Simulation summary

At the DFT (LDA) level, Pt4CoAl5 (space group P4/mmm) shows a magnetic moment of 0.1 μB per atom. At the DFT-PBEsol level, FrAuCu2S2 (space group C2/m) shows a Debye temperature derived from elastic moduli of 130.2 K. According to DFT-r2SCAN, Hf5Fe4Au (space group P4/mmm) (remark: without LO-TO splitting) has a highest optical phonon frequency at Γ of 253 cm-1. At the rev-vdW-DF2 level, PNO2F6 (space group C2/m) ((001) in-plane biaxial strain of +2%) shows a theoretical smallest valence-to-conduction band gap at the same k-point of 3.215 eV. At the DFT-r2SCAN level, stannite-type Cu2ZnSiS4 ((110) in-plane biaxial strain of -0.8%) shows a photon energy at which the absorption coefficient reaches 10 μm⁻¹ of 3.016 eV, a reflectance at 589 nm of 23.70 %, a RI at 589 nm of 2.896, an extinction coefficient κ (λ = 589 nm) of 0.064, a RI at 193 nm of 2.378 and an extinction coefficient κ (λ = 193 nm) of 1.499. According to PBEsol+SOC, Sc2Fe2Al (space group Immm) has a D(E) averaged from about 0.2 eV below to about 0.2 eV above E_F of 0.924 states/eV per atom, a highest spin moment of any atom of 1.206 μB and a largest magnitude of the atomic orbital moment μ_L of 0.045 μB. According to DFT-HSE06, TaNbO5 (space group Pm) ((001) in-plane biaxial strain of +0.8%) has a theoretical band gap E_g of 2.9 eV. At the LDA+U level, Ti3SbO2 (space group P-3m1) (P = 12 GPa) shows a mean atomic volume of 12 Å³/atom. According to DFT-r2SCAN, Co4FePtNi12 (space group P-1) (+1% strain applied along the [100] axis) has a D(E) averaged from about 0.4 eV below to about 0.4 eV above E_F of 0.935 states/eV per atom, a spin polarisation near the Fermi level of -69.95 %, a highest spin moment of any atom of 3.096 μB, a strain-induced change in total energy of 0.959 meV atom⁻¹ and a stress along the uniaxial loading direction (positive for tension) of 2.692 GPa. At the DFT-PBEsol level, elpasolite Cs2NaYBr6 ((001) in-plane biaxial strain of +0.8%) shows a crystallographic density D_x of 3.979 g/cm³, a ⟨d_NN⟩ of 3.009 angstrom, a distance from cesium to the closest atom in its first coordination shell of 3.977 angstrom, a maximum first-shell Cs–neighbour separation r_max of 3.999 angstrom and a strain along the (001) plane normal of -0.342 %. As measured, Cs2NaYBr6 (Fm-3m) has a density of 3.9 g/cm³ (Ce-doped). According to DFT-HSE06, B5AlP5As (space group P3m1) (+1.5% uniaxial strain along [11-20]) (remark: doubtful) has a theoretical band gap E_g of 0.4 eV. According to DFT-HSE06, Zn3In3Si2TaO14 (space group P321) has an E_form of -2.1 eV/atom. According to MGGAC, V3Cr3RhGa (space group R3) (on the lattice of V3Mo3RhGa) (remark: doubtful) has a magnetic moment of 0.4 μB per atom. At the DFT-PBEsol level, CoNi3GeSi3 (space group R3) ((0001)-plane biaxial strain: +3%, cell clamped out of plane) shows a D(E) averaged from about 0.2 eV below to about 0.2 eV above E_F of 0.425 states/eV per atom, a strain-induced change in total energy of 26.08 meV atom⁻¹ and an average in-plane normal stress (+ tensile, − compressive) of 11.35 GPa. According to EV93, LiVRhTl (space group F-43m) (remark: doubtful) has a ⟨ε_∞⟩ of 40.36 and a long-wavelength index of refraction (isotropic average) of 6.353. According to PET-OMAD-S (machine-learned potential), B5PAs2Sb2 (space group I-4m2) has a mean atomic volume of 15 Å³/atom.